Computed values

| compound | symmetry | system | theory | remark | result |
|---|---|---|---|---|---|
| Tc₂BiLaO₁₀ | P1, no. 1 | - | r2SCAN | - | density 5.31 g/cm³; E_hull (compound itself excluded from the hull) 20 meV per atom; cohesive energy (E_coh) 5.25 eV atom⁻¹ |
| Ca₄Ba₃Li | R3̄m, no. 166 | - | r²SCAN, from the Fermi surface | - | mean plasma frequency 1.81 eV |
| ordered WSe₀.₈S₁.₂ | R3m, no. 160 | - | r²SCAN+D4 | - | E_form -0.79 eV atom⁻¹ |
| Zn2P2S | I-4m2 | - | r²SCANh | - | calculated min. direct gap 2.42 eV; density 3.63 g/cm³; E_hull (compound itself excluded from the hull) 73 meV per atom |
| Zr₃OS₅ | Cm, no. 8 | - | HSE06 with spin-orbit coupling where it matters, at 300 K | - | conduction-band DOS effective mass from HSE06 1.39 mₑ |
| Si3Se2S4 | Fdd2 | - | r²SCAN+rVV10 | - | compression modulus 26 GPa |
| Os₃CoTa₃TiSb₄(011̄5) surface | R3m, no. 160 | spin polarisation off | r2SCAN | may be polar | E_surf 2.14 J m⁻² |
| Te₃SeO₈ | P1̄, no. 2 | - | an optimally tuned hybrid with spin-orbit coupling | - | calculated bandgap 4.41 eV |